Calculated properties

crystal  functional  remark  result
rhodium(001)/scheelite-structured strontium molybdate (112)  r²SCAN+rVV10  this method failed a lab check: a work of adhesion's change between two substrates  work of separation (WoS) 0.940 J/m²; interfacial work of adhesion (bounded above by 2γ of the metal) 0.938 J/m²; contact angle θ 134 °
amorphous Si0.7La0.3O1.35N0.34 on 4H-SiC  r²SCAN with hybrid band edges  a learned potential made the glass; this method failed a lab check: barrier for electrons  conduction-edge offset (Si₀.₇La₀.₃O₁.₃₅N₀.₃₄ relative to 4H-SiC) 1.95 eV